r2SCAN predicts that ZnAuAg2Ba in No. 44 has an average Bader volume of Ba of 27.1 Å3, an average Bader volume of Ag of 23.2 Å3, an average Bader volume of Au of 28.0 Å3 and an average Bader volume of Zn of 18.6 Å3. r2SCAN predicts that Mg5CaSr2 in No. 139 has an average Bader volume of Sr of 24.9 Å3, an average Bader volume of Ca of 17.9 Å3 and an average Bader volume of Mg of 36.8 Å3. r2SCAN predicts that Be4RbP3 in No. 123 has an average Bader volume of Rb of 25.2 Å3, an average Bader volume of Be of 2.2 Å3 and an average Bader volume of P of 32.1 Å3. r2SCAN+rVV10 predicts that C15H10N2OS in No. 2 has an average Bader volume of C of 10.3 Å3, an average Bader volume of H of 6.3 Å3, an average Bader volume of O of 13.5 Å3, an average Bader volume of N of 24.0 Å3 and an average Bader volume of S of 25.9 Å3. r2SCAN+rVV10 gives C13H14N2O in No. 2 an average Bader volume of C of 9.6 Å3, an average Bader volume of H of 6.4 Å3, an average Bader volume of O of 18.3 Å3 and an average Bader volume of N of 13.2 Å3. r2SCAN predicts that NbTiGeC in No. 187 has an average Bader volume of Ti of 9.3 Å3, an average Bader volume of Nb of 13.1 Å3, an average Bader volume of Ge of 20.6 Å3 and an average Bader volume of C of 12.2 Å3. r2SCAN+rVV10 gives Nb2Br8Cl in P-1 an average Bader volume of Nb of 12.7 Å3, an average Bader volume of Br of 36.0 Å3 and an average Bader volume of Cl of 28.3 Å3. r2SCAN+U+rVV10 predicts that CuPd2Br6 in C2/c has an average Bader volume of Cu of 14.2 Å3, an average Bader volume of Pd of 18.6 Å3 and an average Bader volume of Br of 30.5 Å3. r2SCAN+U gives Co5Ca6O15 in No. 5 an average Bader volume of Ca of 11.7 Å3, an average Bader volume of Co of 6.9 Å3 and an average Bader volume of O of 12.6 Å3. r2SCAN predicts that RhMg3Ba in No. 221 has an average Bader volume of Ba of 32.3 Å3, an average Bader volume of Mg of 12.6 Å3 and an average Bader volume of Rh of 64.7 Å3. r2SCAN+rVV10 gives MgSrCs2Sb2 in No. 72 an average Bader volume of Cs of 43.8 Å3, an average Bader volume of Sr of 22.4 Å3, an average Bader volume of Mg of 8.9 Å3 and an average Bader volume of Sb of 63.5 Å3. r2SCAN predicts that Mg6GaBi in Amm2 has an average Bader volume of Mg of 12.0 Å3, an average Bader volume of Ga of 38.6 Å3 and an average Bader volume of Bi of 48.8 Å3. r2SCAN+rVV10 gives CdC2H3PO3·H2O in No. 31 an average Bader volume of Cd of 14.4 Å3, an average Bader volume of H of 4.5 Å3, an average Bader volume of C of 13.7 Å3, an average Bader volume of P of 3.5 Å3 and an average Bader volume of O of 15.5 Å3. r2SCAN predicts that CuInSb2S5 in Cmc21 has an average Bader volume of Cu of 13.2 Å3, an average Bader volume of In of 16.4 Å3, an average Bader volume of Sb of 22.2 Å3 and an average Bader volume of S of 25.3 Å3. r2SCAN+U gives VNdO3 in No. 2 an average Bader volume of Nd of 15.8 Å3, an average Bader volume of V of 7.6 Å3 and an average Bader volume of O of 12.0 Å3. r2SCAN predicts that GaZnPt2 in No. 123 has an average Bader volume of Pt of 18.3 Å3, an average Bader volume of Zn of 10.1 Å3 and an average Bader volume of Ga of 10.9 Å3. r2SCAN predicts that SrBa8B6N12 in No. 221 has an average Bader volume of Ba of 25.7 Å3, an average Bader volume of Sr of 16.4 Å3, an average Bader volume of B of 4.0 Å3 and an average Bader volume of N of 21.7 Å3. r2SCAN predicts that YbOsB2 in Pnma has an average Bader volume of Yb of 13.0 Å3, an average Bader volume of Os of 17.8 Å3 and an average Bader volume of B of 8.6 Å3. r2SCAN+U+rVV10 gives FeMn3O8 in No. 166 an average Bader volume of Mn of 6.7 Å3, an average Bader volume of Fe of 6.8 Å3 and an average Bader volume of O of 12.2 Å3. r2SCAN predicts that SnAgMg4 in No. 15 has an average Bader volume of Mg of 9.5 Å3, an average Bader volume of Ag of 39.9 Å3 and an average Bader volume of Sn of 54.9 Å3. r2SCAN gives AlPtSc2 in No. 123 an average Bader volume of Sc of 11.1 Å3, an average Bader volume of Pt of 27.6 Å3 and an average Bader volume of Al of 23.8 Å3. r2SCAN+rVV10 gives C10H16N2O9S3 in No. 2 an average Bader volume of C of 7.8 Å3, an average Bader volume of H of 5.7 Å3, an average Bader volume of O of 17.3 Å3, an average Bader volume of N of 11.1 Å3 and an average Bader volume of S of 6.7 Å3. r2SCAN gives Ir2Y5Sb in No. 140 an average Bader volume of Y of 18.3 Å3, an average Bader volume of Ir of 34.1 Å3 and an average Bader volume of Sb of 43.4 Å3. r2SCAN gives ZnCu10 in No. 12 an average Bader volume of Cu of 11.6 Å3 and an average Bader volume of Zn of 11.5 Å3. r2SCAN+rVV10 gives C15H14N2O3 in No. 9 an average Bader volume of C of 9.5 Å3, an average Bader volume of H of 6.2 Å3, an average Bader volume of O of 16.2 Å3 and an average Bader volume of N of 14.4 Å3. r2SCAN predicts that Mg5Rh4Bi in P4/mmm has an average Bader volume of Mg of 5.7 Å3, an average Bader volume of Rh of 26.6 Å3 and an average Bader volume of Bi of 34.5 Å3. r2SCAN gives AuIr3Ca2Ge4 in No. 115 an average Bader volume of Ca of 13.3 Å3, an average Bader volume of Ir of 24.2 Å3, an average Bader volume of Au of 22.0 Å3 and an average Bader volume of Ge of 15.9 Å3. r2SCAN gives Cd2KRb3H8 in No. 164 an average Bader volume of Rb of 31.2 Å3, an average Bader volume of K of 21.6 Å3, an average Bader volume of Cd of 26.3 Å3 and an average Bader volume of H of 15.2 Å3. r2SCAN+rVV10 predicts that Pd2SrBa3 in No. 12 has an average Bader volume of Ba of 43.4 Å3, an average Bader volume of Sr of 39.4 Å3 and an average Bader volume of Pd of 44.4 Å3. r2SCAN predicts that BiSn3Sc2 in No. 141 has an average Bader volume of Sc of 13.3 Å3, an average Bader volume of Sn of 30.4 Å3 and an average Bader volume of Bi of 30.3 Å3. r2SCAN+rVV10 predicts that AuNb2S6 in C2/m has an average Bader volume of Au of 19.6 Å3, an average Bader volume of Nb of 11.8 Å3 and an average Bader volume of S of 22.5 Å3. r2SCAN predicts that Nb2SrBa3O9 in No. 194 has an average Bader volume of Ba of 25.0 Å3, an average Bader volume of Sr of 16.4 Å3, an average Bader volume of Nb of 9.1 Å3 and an average Bader volume of O of 15.5 Å3.